Computed values

crystal & space group & system & method & result \\
\hline
CaCo2SiGe & I4mm & Zn substituting for Si, 1 in 5 & r2SCAN+rVV10 & density of states within about 0.4 eV of the Fermi level 0.471 states/eV per atom \\
orthorhombic Mg-Sc-Pt compound MgScPt & Pnma & neutral scandium antisite on the magnesium site (ScMg), 24-atom cell & rev-vdW-DF2 & density of states within about 0.4 eV of the Fermi level 0.742 states/eV per atom \\
orthorhombic Pd$_4$Pt$_4$WMo$_2$Cr & Pmm2 & - & DFT (r2SCAN) & density of states within about 0.4 eV of the Fermi level 0.664 states/eV per atom; spin polarisation near the Fermi level 13.78 %; largest spin moment on one atom 2.787 μB \\
tetragonal Y-Nb-Ru compound Y$_3$NbRu$_4$ & P4/mmm & neutral ruthenium monovacancy (VRu) (9-fold site), 32-atom cell & DFT (PBEsol) & density of states within about 0.4 eV of the Fermi level 0.641 states/eV per atom \\